Ga2AlP2Sb (space group Imm2) by HSEsol -> calculated band gap 1.39 eV
tetragonal tungsten disilicide (space group I4/mmm, #139) by PBE -> average DOS within approximately ±0.2 eV of the Fermi level 0.089 states/eV per atom, VRH shear modulus G 190.1 GPa, Young's modulus (Voigt–Reuss–Hill average) 442.3 GPa, energy per atom referenced to the P6222 structure -68.28 meV per atom, Voigt-Reuss-Hill Poisson ratio ν$_{VRH}$ 0.163, longitudinal wave velocity of the polycrystalline aggregate 6.973 km s⁻¹; vs lab value: shear modulus 204 GPa, Young's modulus 468 GPa, Poisson's ratio 0.14
Co1 Dy1 Ge2 Mn2 (space group P6/mmm, hexagonal) by PBE -> cell length a 9.159 Å, lattice parameter c 3.910 Å
indium nitride by HSE06 -> calculated lowest direct bandgap 0.734 eV; vs lab value: band gap 0.7 eV (approximate)
SnSi3O8 (space group P3) by revPBE -> CBM effective mass 0.78 m_e
octalithium plumbate (space group R$\bar{3}$, #148), uniaxial strain ∥ [0001]: -0.8% by PBEsol (remark: doubtful) -> hole conductivity effective mass (directional harmonic mean) 1.532 m_e
ZnSnO2 (space group P4mm) by PBE+D3(BJ) (remark: doubtful: the cell is unstable against strain in DFT) -> C11 90.69 GPa, C12 83.88 GPa, C13 9.61 GPa, C33 20.40 GPa, C44 -5.14 GPa
VTiHfN$_{3}$ (space group P3m1, #156), keeping the HfTiNbN$_{3}$ lattice by WC -> calculated band gap 0.00 eV